Relaxed structures from a DFT study of interstitial O near the interface of orthorhombic Hf0.5Zr0.5O2(100) on amorphous SiO2

They can include metastable forms and reference structures, such as a clean host or a free molecule. Learned potentials proposed many of the starting structures, and made any amorphous part.

A periodic cell (Hf25O175Si37Zr25, charge +1, net moment 1 μB), relaxed in HSE06:
262
Lattice="11.3069 0 0 0.0483 11.343 0 0 0 25.8547" pbc="T T T"
O 9.685 7.972 0.013
O 2.872 5.998 0.146
O 11.194 10.252 0.059
O 6.741 1.058 0.175
O 4.947 7.65 0.234
O 9.309 1.87 0.267
O 0.342 6.772 0.309
O 7.264 8.841 0.263
O 4.899 4.127 0.405
O 2.449 10.92 0.375
Zr 2.417 1.826 0.948
Zr 9.116 4.108 0.942
Hf 1.092 4.966 0.943
Hf 3.554 9.289 1.05
Zr 11.292 8.582 1.194
Zr 4.644 5.838 1.279
Zr 6.833 10.687 1.279
Hf 10.46 0.597 1.434
Hf 5.916 2.775 1.358
Hf 8.226 7.388 1.399
O 4.244 1.611 1.788
O 10.91 3.701 1.84
O 8.788 10.741 1.758
O 6.584 6.2 1.869
O 1.856 8.454 1.887
O 7.69 3.322 2.427
O 2.02 3.401 2.444
O 5.329 10.09 2.417
O 0.931 1.086 2.457
O 3.211 5.585 2.646
O 8.886 5.605 2.587
O 9.907 7.925 2.558
O 6.479 1.022 2.749
O 4.155 7.923 2.662
O 11.029 10.225 2.69
O 0.709 6.147 2.928
O 5.299 4.038 3.002
O 7.493 8.681 2.969
O 3.02 10.744 3.025
O 9.793 1.627 3.103
Zr 4.595 0.505 3.608
Zr 0.261 2.844 3.606
Zr 7.058 5.114 3.639
Zr 2.423 7.324 3.603
Zr 9.267 9.693 3.712
Hf 7.953 1.815 4.014
Hf 3.436 4.077 4.002
Hf 10.309 6.298 4.004
Hf 5.653 8.592 3.96
Hf 1.26 10.88 3.971
O 3.526 1.992 4.473
O 10.359 4.248 4.523
O 5.843 6.538 4.475
O 1.268 8.797 4.503
O 8.118 11.107 4.539
O 0.523 1.282 5.021
O 5.08 10.348 5.041
O 7.312 3.564 5.055
O 2.769 5.814 5.105
O 9.586 8.095 5.052
O 1.693 3.547 5.227
O 8.484 5.828 5.219
O 6.211 1.297 5.347
O 3.962 8.08 5.266
O 10.725 10.379 5.269
O 9.188 2.037 5.75
O 4.703 4.268 5.705
O 0.203 6.54 5.704
O 6.982 8.83 5.673
O 2.494 11.094 5.702
Zr 0.087 8.633 6.249
Zr 2.325 1.796 6.267
Zr 9.121 4.089 6.283
Zr 4.592 6.342 6.262
Zr 6.874 10.891 6.279
Hf 10.373 0.638 6.591
Hf 1.374 5.136 6.629
Hf 8.142 7.432 6.577
Hf 3.669 9.685 6.603
Hf 5.873 2.889 6.651
O 6.443 6.259 7.109
O 1.928 8.594 7.136
O 4.147 1.771 7.21
O 10.955 4.003 7.169
O 8.685 10.862 7.193
O 0.83 1.145 7.573
O 9.909 7.973 7.641
O 7.639 3.452 7.712
O 3.151 5.67 7.669
O 5.432 10.245 7.686
O 8.799 5.708 7.845
O 11.04 10.225 7.821
O 2 3.407 7.929
O 4.277 7.995 7.865
O 6.528 1.173 7.983
O 0.77 6.296 8.322
O 7.545 8.582 8.323
O 3.09 10.862 8.333
O 9.788 1.788 8.418
O 5.268 4.001 8.407
Zr 2.493 7.435 8.842
Zr 4.749 0.652 8.948
Zr 0.188 2.915 8.928
Zr 6.962 5.244 8.891
Zr 9.253 9.746 8.877
Hf 1.236 10.862 9.101
Hf 10.232 6.459 9.183
Hf 7.948 1.944 9.327
Hf 3.445 4.065 9.312
Hf 5.735 8.71 9.262
O 5.724 6.643 9.676
O 1.278 8.807 9.685
O 10.383 4.415 9.861
O 3.594 2.011 10
O 8.341 11.294 9.993
O 0.671 1.255 10.069
O 2.763 5.841 10.233
O 9.635 8.188 10.238
O 5.067 10.452 10.325
O 7.32 3.725 10.392
O 8.448 5.997 10.396
O 10.765 10.405 10.373
O 3.901 8.205 10.524
O 6.224 1.448 10.604
O 1.639 3.558 10.605
O 7.036 8.998 10.923
O 4.689 4.341 11.041
O 0.123 6.657 11.01
O 2.335 10.934 10.989
O 9.169 2.241 11.129
Zr 4.484 6.401 11.443
Zr 2.192 1.596 11.471
Zr 9.05 4.3 11.49
Zr 0.206 8.744 11.477
Hf 9.978 0.439 11.65
Zr 6.781 10.989 11.676
Hf 1.228 5.259 11.812
Hf 8.267 7.588 11.819
Hf 3.552 9.622 11.989
Hf 5.93 3.063 12.064
O 6.416 6.416 12.128
O 1.919 8.622 12.419
O 0.286 1.494 12.549
O 10.869 3.995 12.505
O 8.458 11.171 12.617
O 2.957 5.916 12.799
O 9.93 8.22 12.871
O 3.41 0.869 12.975
O 8.797 5.833 12.983
O 10.942 10.394 12.972
O 6.065 1.285 13.087
O 4.642 7.772 13.141
O 5.179 10.403 13.088
O 1.899 3.268 13.238
O 7.449 3.848 13.203
Si 0.285 2.862 13.383
O 4.507 3.37 13.507
Si 6.131 7.284 13.539
O 7.316 8.329 13.495
O 0.77 5.852 13.74
Si 4.794 0.531 13.768
Si 10.297 9.329 14.019
Si 7.816 5.188 14.131
Si 2.234 6.103 14.309
Si 3.164 3.482 14.352
O 6.497 6.068 14.586
O 2.881 9.772 14.618
O 11.064 2.631 14.834
O 0.284 8.789 14.828
O 2.91 4.874 15.109
O 9.154 9.607 15.118
O 2.403 7.345 15.317
O 4.793 0.735 15.385
O 3.907 9.573 15.447
O 2.863 2.348 15.464
O 8.671 4.995 15.481
Si 1.741 8.792 15.463
O 0.344 0.257 16.026
Si 11.072 1.759 16.192
Si 4.108 1.854 16.37
O 9.46 7.366 16.441
O 5.053 3.171 16.544
O 9.514 1.603 16.568
Si 9.091 8.942 16.612
Si 9.377 5.776 16.728
O 1.569 9.445 16.927
O 10.785 5.036 17.036
Si 0.371 10.507 17.249
O 0.554 2.663 17.27
O 7.487 3.028 17.353
O 7.651 9.118 17.371
O 10.267 9.72 17.426
Si 6.035 3.562 17.77
O 3.665 1.396 17.864
Si 8.724 2.153 17.861
Si 11.089 3.828 18.092
O 8.612 5.566 18.116
O 6.086 5.134 18.16
O 0.556 0.074 18.561
O 8.204 0.884 18.684
O 9.754 3.1 18.683
Si 6.99 8.895 18.866
Si 7.316 5.8 19.017
O 5.546 2.72 19.054
O 5.387 9.028 19.176
Si 4.228 1.838 19.345
O 0.669 4.34 19.309
O 7.269 7.373 19.276
O 1.268 6.895 19.684
O 7.705 9.943 19.858
Si 8.401 0.014 20.021
O 0.591 9.381 20.004
O 4.662 0.521 20.141
Si 0.223 10.932 20.06
O 9.98 11.089 20.349
O 3.276 2.662 20.379
O 7.453 5.063 20.438
Si 1.154 5.43 20.364
O 3.064 8.7 20.467
Si 1.525 8.227 20.569
Si 4.666 8.781 20.629
O 2.619 5.091 20.916
O 0.946 0.433 21.171
O 7.847 0.882 21.233
O 5.064 4.356 21.217
Si 3.552 3.9 21.424
O 5.2 7.443 21.366
Si 4.652 0.156 21.724
Si 6.565 4.613 21.709
O 0.175 5.514 21.656
O 5.055 9.936 21.7
O 0.984 7.959 22.075
O 7.192 3.252 22.282
O 3.224 0.393 22.374
Si 7.176 1.658 22.44
Si 1.661 0.637 22.586
O 5.68 1.069 22.571
O 6.491 5.762 22.849
Si 0.425 6.623 22.818
Si 5.469 7.018 22.905
O 3.341 3.655 23.018
O 1.37 2.112 23.179
O 4.093 6.684 23.665
O 10.381 6.745 23.686
O 1.208 10.899 23.692
O 8.052 1.379 23.779
O 1.609 6.245 23.835
O 6.179 8.214 23.76
Si 2.493 2.838 24.134
Si 2.821 6.946 24.66
O 3.3 1.732 24.972
O 2.665 8.47 25.172
Si 7.926 1.891 25.279
Si 10.188 6.431 25.276
Si 5.886 8.674 25.26
Si 1.135 11.086 25.275
O 1.864 3.57 25.495
O 10.682 4.788 25.534
O 7.445 3.392 25.648
O 5.216 10.098 25.649
O 0.589 1.209 25.796
O 8.644 5.885 25.833

A periodic cell (Hf25O175Si37Zr25), relaxed in HSE06:
262
Lattice="11.3069 0 0 0.0483 11.343 0 0 0 25.8547" pbc="T T T"
O 9.684 7.967 0.022
O 11.199 10.235 0.059
O 6.738 1.051 0.175
O 2.875 5.984 0.166
O 4.946 7.635 0.243
O 9.308 1.873 0.286
O 0.341 6.766 0.323
O 7.261 8.831 0.261
O 4.9 4.128 0.405
O 2.448 10.909 0.381
Zr 2.404 1.816 0.96
Zr 9.109 4.109 0.957
Hf 1.089 4.958 0.958
Hf 3.554 9.283 1.069
Zr 11.289 8.574 1.211
Zr 4.64 5.827 1.308
Zr 6.828 10.677 1.283
Hf 10.454 0.586 1.44
Hf 5.906 2.772 1.361
Hf 8.221 7.383 1.408
O 4.235 1.608 1.786
O 10.902 3.701 1.848
O 8.784 10.733 1.752
O 6.582 6.198 1.878
O 1.852 8.45 1.896
O 7.677 3.317 2.429
O 2.006 3.394 2.445
O 5.312 10.078 2.406
O 0.922 1.078 2.457
O 8.878 5.6 2.595
O 9.897 7.917 2.568
O 6.469 1.011 2.742
O 3.189 5.577 2.66
O 4.146 7.906 2.668
O 11.019 10.217 2.699
O 0.697 6.144 2.939
O 5.282 4.045 2.998
O 7.481 8.684 2.962
O 3.009 10.738 3.028
O 9.784 1.621 3.1
Zr 4.587 0.503 3.616
Zr 0.247 2.837 3.618
Zr 2.411 7.318 3.625
Zr 7.051 5.109 3.656
Zr 9.26 9.681 3.731
Hf 7.942 1.805 4.017
Hf 3.416 4.073 4.019
Hf 10.299 6.291 4.025
Hf 5.645 8.581 3.964
Hf 1.252 10.868 3.984
O 3.509 1.99 4.463
O 10.344 4.237 4.526
O 5.834 6.53 4.482
O 1.255 8.789 4.514
O 8.106 11.098 4.532
O 0.507 1.272 5.016
O 7.293 3.551 5.049
O 5.065 10.334 5.021
O 2.752 5.812 5.125
O 9.569 8.084 5.061
O 1.677 3.545 5.236
O 8.475 5.813 5.233
O 6.186 1.284 5.325
O 3.949 8.073 5.268
O 10.716 10.364 5.283
O 9.175 2.028 5.742
O 4.683 4.268 5.706
O 0.189 6.531 5.718
O 6.971 8.815 5.664
O 2.481 11.091 5.706
Zr 2.296 1.794 6.283
Zr 9.112 4.074 6.299
Zr 4.573 6.343 6.288
Zr 0.068 8.621 6.283
Zr 6.848 10.875 6.277
Hf 10.359 0.629 6.606
Hf 5.839 2.879 6.638
Hf 8.117 7.42 6.603
Hf 3.642 9.675 6.608
Hf 1.364 5.135 6.666
O 6.423 6.236 7.126
O 1.913 8.581 7.143
O 4.119 1.759 7.186
O 10.943 3.999 7.178
O 8.662 10.863 7.189
O 0.813 1.137 7.57
O 9.886 7.958 7.645
O 5.393 10.233 7.642
O 7.611 3.427 7.691
O 3.147 5.662 7.696
O 11.012 10.227 7.85
O 6.494 1.15 7.935
O 8.765 5.686 7.864
O 4.26 7.979 7.862
O 1.984 3.404 7.951
O 0.758 6.288 8.34
O 7.519 8.589 8.312
O 9.77 1.787 8.394
O 5.258 3.953 8.419
O 3.061 10.838 8.365
Zr 6.943 5.21 8.928
Zr 2.498 7.437 8.886
Zr 9.21 9.756 8.902
Zr 4.726 0.643 8.951
Zr 0.179 2.903 8.96
Hf 7.891 1.9 9.249
Hf 10.21 6.432 9.196
Hf 1.218 10.829 9.15
Hf 5.696 8.705 9.274
Hf 3.436 4.041 9.36
O 5.714 6.613 9.681
O 1.203 8.776 9.657
O 10.35 4.409 9.85
O 3.57 1.985 10.007
O 8.249 11.279 9.961
O 0.744 1.249 10.052
O 9.607 8.181 10.241
O 5.157 10.473 10.232
O 2.751 5.834 10.258
O 7.408 3.654 10.402
O 8.409 5.988 10.432
O 10.71 10.427 10.416
O 3.893 8.208 10.537
O 6.203 1.462 10.589
O 1.64 3.562 10.642
O 9.456 2.17 10.832
O 6.994 8.944 10.913
O 4.727 4.331 11.034
O 0.028 6.58 11.016
O 2.258 10.839 11.124
Zr 4.474 6.425 11.444
Zr 0.147 8.672 11.45
Zr 2.195 1.553 11.509
Zr 9.064 4.31 11.542
Zr 6.722 10.957 11.642
Hf 9.962 0.325 11.844
Hf 8.231 7.6 11.845
Hf 1.252 5.283 11.851
Hf 5.937 3.047 12.111
O 8.834 2.207 12.154
O 6.388 6.437 12.174
O 1.826 8.238 12.294
Hf 3.346 9.521 12.337
O 10.899 4.005 12.505
O 0.292 1.474 12.592
O 8.436 10.845 12.578
O 3.035 5.815 12.833
O 9.919 8.175 12.89
O 3.469 0.945 12.966
O 8.777 5.835 13.016
O 11.005 10.317 13.03
O 6.101 1.249 13.108
O 5.176 10.386 13.08
O 4.604 7.789 13.169
O 1.896 3.259 13.276
O 7.325 3.934 13.285
Si 0.283 2.861 13.402
O 4.516 3.367 13.54
O 7.292 8.349 13.52
Si 6.098 7.319 13.572
Si 4.808 0.501 13.773
O 0.833 5.844 13.779
Si 10.351 9.227 14.062
Si 7.767 5.241 14.176
O 2.698 9.844 14.201
Si 2.309 6.11 14.327
Si 3.169 3.482 14.377
O 6.471 6.143 14.655
O 11.035 2.648 14.854
O 0.317 8.664 14.858
O 2.924 4.866 15.165
O 2.562 7.421 15.213
Si 1.885 8.899 15.208
O 9.218 9.561 15.162
O 4.786 0.667 15.398
O 2.875 2.332 15.481
O 8.643 5.029 15.514
O 0.363 0.271 15.995
Si 11.062 1.747 16.193
Si 4.118 1.811 16.367
O 5.069 3.131 16.543
O 9.527 7.343 16.516
O 9.509 1.558 16.593
Si 9.223 8.93 16.668
O 1.79 9.53 16.719
Si 9.391 5.757 16.76
O 10.78 4.977 17.052
Si 0.558 10.479 17.166
O 0.541 2.618 17.303
O 7.498 3.037 17.341
O 10.461 9.676 17.418
O 7.797 9.141 17.457
Si 6.041 3.552 17.764
O 3.688 1.368 17.871
Si 8.703 2.129 17.865
Si 11.074 3.783 18.119
O 6.098 5.126 18.164
O 8.634 5.54 18.154
O 0.862 11.316 18.521
O 8.101 0.89 18.69
O 9.739 3.051 18.71
Si 7.078 8.894 18.918
Si 7.327 5.784 19.031
O 5.556 2.719 19.057
O 5.465 9.039 19.202
Si 4.248 1.82 19.344
O 0.646 4.306 19.34
O 7.303 7.357 19.306
O 1.269 6.866 19.693
O 7.79 9.929 19.936
Si 8.455 0.029 20.003
Si 0.32 10.916 19.99
O 4.692 0.508 20.146
O 0.569 9.341 20.062
O 10.073 11.199 20.131
O 3.288 2.634 20.382
Si 1.151 5.404 20.377
O 3.086 8.677 20.418
O 7.449 5.044 20.452
Si 1.548 8.198 20.573
Si 4.687 8.765 20.621
O 2.62 5.06 20.915
O 0.995 0.394 21.157
O 5.066 4.326 21.235
O 7.987 0.868 21.275
Si 3.552 3.871 21.431
O 5.202 7.423 21.37
Si 4.678 0.14 21.726
Si 6.567 4.588 21.721
O 0.183 5.496 21.676
O 5.042 9.912 21.71
O 1.056 7.917 22.094
O 7.21 3.229 22.282
O 3.26 0.409 22.39
Si 7.236 1.634 22.443
O 5.749 1.021 22.55
Si 1.686 0.618 22.581
Si 0.45 6.601 22.838
O 6.488 5.74 22.858
Si 5.466 6.998 22.912
O 3.334 3.634 23.024
O 1.369 2.091 23.172
O 4.089 6.665 23.669
O 10.4 6.75 23.696
O 1.231 10.884 23.691
O 8.083 1.373 23.8
O 6.174 8.194 23.766
O 1.616 6.205 23.866
Si 2.481 2.821 24.141
Si 2.827 6.928 24.679
O 3.29 1.719 24.979
O 2.668 8.454 25.179
Si 7.929 1.888 25.296
Si 10.191 6.428 25.286
Si 5.88 8.659 25.266
Si 1.139 11.072 25.277
O 1.852 3.558 25.499
O 10.679 4.785 25.541
O 5.211 10.084 25.646
O 7.442 3.389 25.652
O 0.583 1.194 25.792
O 8.643 5.882 25.837

A periodic cell (Hf25O175Si37Zr25), relaxed in HSE06:
262
Lattice="11.3069 0 0 0.0483 11.343 0 0 0 25.8547" pbc="T T T"
O 9.69 7.979 0.014
O 11.197 10.25 0.053
O 6.747 1.063 0.174
O 2.883 5.997 0.151
O 4.955 7.649 0.241
O 9.316 1.89 0.292
O 0.351 6.782 0.313
O 7.269 8.849 0.261
O 4.906 4.138 0.398
O 2.447 10.918 0.372
Zr 2.407 1.827 0.964
Zr 9.116 4.123 0.954
Hf 1.097 4.976 0.962
Hf 3.556 9.295 1.061
Zr 11.291 8.588 1.203
Zr 4.644 5.838 1.298
Zr 6.831 10.691 1.286
Hf 10.459 0.598 1.441
Hf 5.91 2.783 1.358
Hf 8.225 7.395 1.4
O 4.241 1.617 1.783
O 10.908 3.716 1.846
O 8.787 10.748 1.753
O 6.586 6.207 1.869
O 1.857 8.457 1.884
O 7.681 3.327 2.428
O 2.01 3.403 2.441
O 5.315 10.089 2.405
O 0.925 1.089 2.458
O 3.186 5.586 2.644
O 8.88 5.611 2.585
O 9.9 7.929 2.56
O 6.47 1.022 2.745
O 4.149 7.918 2.663
O 11.024 10.228 2.692
O 0.697 6.156 2.931
O 5.284 4.057 2.989
O 7.484 8.693 2.959
O 3.01 10.748 3.021
O 9.789 1.631 3.102
Zr 4.586 0.51 3.613
Zr 0.248 2.851 3.617
Zr 7.052 5.119 3.647
Zr 2.416 7.328 3.614
Zr 9.262 9.694 3.724
Hf 7.946 1.813 4.018
Hf 3.421 4.082 4.009
Hf 10.297 6.302 4.015
Hf 5.647 8.594 3.961
Hf 1.254 10.882 3.983
O 3.504 1.997 4.447
O 10.34 4.25 4.518
O 5.832 6.539 4.47
O 1.259 8.799 4.503
O 8.109 11.106 4.53
O 0.51 1.284 5.02
O 7.295 3.563 5.049
O 5.067 10.347 5.023
O 2.754 5.821 5.109
O 9.569 8.097 5.053
O 1.675 3.557 5.216
O 8.469 5.83 5.218
O 6.209 1.293 5.337
O 3.954 8.079 5.266
O 10.719 10.378 5.272
O 9.178 2.035 5.744
O 4.686 4.268 5.7
O 0.185 6.545 5.704
O 6.97 8.83 5.663
O 2.479 11.094 5.706
Zr 2.308 1.807 6.272
Zr 9.094 4.088 6.291
Zr 4.578 6.344 6.277
Zr 0.075 8.63 6.266
Zr 6.853 10.889 6.287
Hf 10.362 0.639 6.603
Hf 1.361 5.146 6.643
Hf 8.118 7.433 6.59
Hf 3.648 9.68 6.606
Hf 5.853 2.878 6.653
O 4.141 1.736 7.134
O 6.423 6.257 7.108
O 1.916 8.572 7.133
O 10.928 4.012 7.161
O 8.674 10.854 7.18
O 0.825 1.142 7.576
O 9.89 7.967 7.638
O 5.401 10.242 7.646
O 7.62 3.443 7.707
O 3.14 5.678 7.678
O 8.764 5.703 7.84
O 11.035 10.228 7.827
O 1.962 3.432 7.897
O 4.265 7.992 7.871
O 6.504 1.177 7.995
O 0.752 6.291 8.331
O 7.519 8.589 8.319
O 9.769 1.78 8.407
O 5.241 3.985 8.395
O 3.067 10.809 8.364
Zr 0.156 2.914 8.918
Zr 6.941 5.222 8.911
Zr 2.499 7.442 8.878
Zr 9.223 9.747 8.88
Zr 4.717 0.643 8.953
Hf 1.22 10.834 9.132
Hf 10.204 6.425 9.178
Hf 3.423 4.052 9.303
Hf 5.702 8.712 9.286
Hf 7.924 1.941 9.354
O 5.701 6.612 9.682
O 1.241 8.802 9.67
O 3.429 2.001 9.756
O 10.305 4.37 9.825
O 8.323 11.29 9.976
O 0.629 1.234 10.066
O 9.606 8.172 10.23
O 5.171 10.473 10.244
O 2.727 5.84 10.25
O 7.304 3.714 10.39
O 8.415 5.987 10.405
O 10.734 10.393 10.36
O 1.585 3.565 10.608
O 3.899 8.199 10.554
O 6.235 1.449 10.659
O 7.028 8.976 10.936
O 4.645 4.295 11.043
O 11.326 6.582 10.999
O 9.163 2.222 11.144
O 2.325 10.916 11.175
Zr 2.124 1.622 11.436
Zr 4.458 6.389 11.441
Zr 0.122 8.685 11.443
Zr 9.011 4.282 11.505
Hf 9.975 0.42 11.658
Zr 6.746 10.975 11.675
Hf 1.225 5.289 11.843
Hf 8.235 7.574 11.835
O 4.082 1.575 12.033
O 6.383 6.411 12.146
Hf 5.817 3.002 12.16
O 1.813 8.27 12.294
Hf 3.365 9.482 12.313
O 10.873 4.003 12.508
O 0.277 1.5 12.585
O 8.465 11.092 12.581
O 2.997 5.832 12.839
O 9.892 8.203 12.882
O 10.964 10.349 12.939
O 8.771 5.822 12.995
O 5.173 10.43 13.124
O 7.433 3.835 13.216
O 4.616 7.768 13.171
O 3.564 1.12 13.298
O 6.225 1.262 13.31
O 1.919 3.26 13.283
Si 0.292 2.883 13.403
O 7.283 8.317 13.522
Si 6.106 7.265 13.561
O 4.58 3.524 13.693
O 0.783 5.877 13.756
Si 4.994 0.468 13.98
Si 10.33 9.302 14.017
Si 7.794 5.167 14.14
O 2.722 9.882 14.179
Si 2.253 6.137 14.323
Si 3.172 3.523 14.432
O 6.48 6.054 14.607
O 0.305 8.756 14.818
O 11.046 2.679 14.855
O 9.2 9.606 15.135
O 2.821 4.896 15.197
O 2.519 7.46 15.186
Si 1.875 8.954 15.177
O 2.901 2.358 15.535
O 8.665 4.997 15.492
O 4.827 0.639 15.581
O 0.343 0.3 15.983
Si 11.06 1.78 16.193
Si 4.116 1.847 16.459
O 9.508 7.355 16.456
O 9.507 1.613 16.596
O 5.067 3.161 16.616
Si 9.214 8.944 16.629
Si 9.39 5.769 16.728
O 1.785 9.572 16.694
O 10.788 5.014 17.049
Si 0.54 10.502 17.149
O 0.55 2.648 17.297
O 7.501 3.069 17.393
O 7.795 9.148 17.439
O 10.453 9.68 17.391
Si 6.048 3.581 17.827
Si 8.723 2.17 17.887
O 3.659 1.42 17.953
Si 11.096 3.821 18.114
O 8.625 5.57 18.122
O 6.095 5.157 18.212
O 0.781 0.005 18.502
O 8.15 0.915 18.705
O 9.764 3.095 18.721
Si 7.099 8.914 18.913
Si 7.349 5.813 19.043
O 5.57 2.74 19.118
O 5.488 9.056 19.206
O 0.687 4.34 19.323
O 7.339 7.384 19.324
Si 4.257 1.85 19.413
O 1.309 6.893 19.69
O 7.818 9.949 19.922
Si 8.482 0.046 20.018
O 0.612 9.37 20.039
Si 0.342 10.941 19.988
O 4.706 0.523 20.184
O 10.097 11.209 20.184
Si 1.177 5.433 20.373
O 3.116 8.701 20.439
O 3.307 2.657 20.458
O 7.484 5.064 20.461
Si 1.575 8.225 20.573
Si 4.719 8.781 20.63
O 2.637 5.091 20.937
O 1.047 0.419 21.138
O 7.985 0.878 21.282
O 5.085 4.374 21.26
O 5.233 7.434 21.37
Si 3.574 3.916 21.474
Si 6.596 4.614 21.731
O 0.191 5.526 21.659
O 5.087 9.921 21.724
Si 4.701 0.143 21.761
O 1.056 7.948 22.085
O 7.224 3.244 22.284
O 3.281 0.39 22.428
Si 7.249 1.65 22.454
Si 1.708 0.635 22.58
O 5.763 1.037 22.583
Si 0.457 6.627 22.827
O 6.527 5.765 22.869
Si 5.491 7.014 22.915
O 3.359 3.683 23.066
O 1.405 2.115 23.161
O 4.11 6.677 23.663
O 10.41 6.763 23.689
O 1.217 10.911 23.683
O 8.107 1.391 23.804
O 1.63 6.228 23.846
O 6.19 8.215 23.768
Si 2.498 2.843 24.154
Si 2.841 6.942 24.666
O 3.302 1.734 24.987
O 2.683 8.468 25.166
Si 7.939 1.902 25.3
Si 10.199 6.44 25.28
Si 5.888 8.677 25.267
Si 1.136 11.089 25.27
O 1.857 3.569 25.508
O 10.687 4.8 25.54
O 5.217 10.101 25.646
O 7.448 3.402 25.651
O 0.586 1.21 25.791
O 8.649 5.895 25.829
